Calculated properties

r2SCAN+rVV10 gives a surface Cu atom (bonded to H and 9 Cu, and to Si of the adsorbate; 0.1 Å above the adsorbate-free surface's top heavy atom) beside reacted SiH3Cl (split into ClH2Si (on Cu) and H (on Cu)) on pristine copper (111) substrate (coverage 1.14 per nm²) (remark: other products may be lower) a bond length Cu-H of 1.71 Å, a shortest bond length Cu-Cu of 2.49 Å, a longest bond length Cu-Cu of 2.60 Å and a bond length Cu-Si (to the adsorbate) of 2.37 Å.